Calculated properties

1. graphite(0001), one impact of a neutral 5 eV Ar atom, incident at 45° from the normal, on a line that passes 2.00 Å from C at the top and 1.01 Å from C at the top, slab at 0 K, at the moment of the greatest force on the projectile: r2SCAN molecular dynamics (remark: the total energy wasn't well conserved; one trajectory, not a mean) projectile KE 2.61 eV
2. fluorinated monoclinic HfO2(-111), with 18.3 F per nm², one impact of a neutral 50 eV Ar atom, incident along the normal, on a line that passes 1.14 Å from F 1.0 Å above the top and 1.30 Å from Hf 0.5 Å below the top, slab at 0 K, depths below the host's highest atom, negative above it: r2SCAN molecular dynamics (remark: one trajectory, not a mean) E_kin,proj(t = 0.6 fs) 50.02 eV, E_kin,proj(t = 4.6 fs) 49.95 eV, E_kin,proj(t = 8.7 fs) 49.01 eV, E_kin,proj(t = 12.9 fs) 44.03 eV, E_kin,proj(t = 17.4 fs) 35.27 eV, E_kin,proj(t = 22.4 fs) 28.74 eV
3. bare Pt(111), one impact of a neutral 6.8 eV Xe atom, incident at 30° from the normal, on a line that passes 0.39 Å from Pt at the top and 0.99 Å from Pt 2.3 Å below the top, slab at 0 K, depths below the host's highest atom, negative above it: r2SCAN molecular dynamics (remark: one trajectory, not a mean) E_kin,proj(t = 130.6 fs) 1.49 eV, E_kin,proj(t = 172.6 fs) 2.01 eV, E_kin,proj(t = 208.6 fs) 2.05 eV, E_kin,proj(t = 244.6 fs) 2.02 eV, E_kin,proj(t = 280.6 fs) 1.99 eV
4. bare W(100), one impact of a neutral 25 eV He atom, incident along the normal, on a line that passes 1.87 Å from W at the top and 1.94 Å from W at the top, slab at 0 K, depths below the host's highest atom, negative above it: r2SCAN molecular dynamics (remark: one trajectory, not a mean) E_kin,proj(t = 0.4 fs) 24.91 eV, E_kin,proj(t = 2.3 fs) 24.70 eV, E_kin,proj(t = 4.1 fs) 24.18 eV, E_kin,proj(t = 6.1 fs) 23.05 eV, E_kin,proj(t = 8 fs) 21.08 eV, E_kin,proj(t = 10.2 fs) 15.09 eV
5. Si(100)-2×1 fully covered by F-Si-Si-F dimers, one impact of a neutral 5 eV H atom, incident along the normal, on a line that passes 1.31 Å from Si 2.5 Å below the top and 0.63 Å from Si 3.9 Å below the top, slab at 0 K, depths below the host's highest atom, negative above it: r2SCAN molecular dynamics (remark: one trajectory, not a mean) E_kin,proj(t = 12.5 fs) 5.27 eV, E_kin,proj(t = 14.4 fs) 5.37 eV, E_kin,proj(t = 21.9 fs) 0.38 eV, E_kin,proj(t = 30.6 fs) 4.31 eV, E_kin,proj(t = 37.3 fs) 3.97 eV, E_kin,proj(t = 46.4 fs) 4.04 eV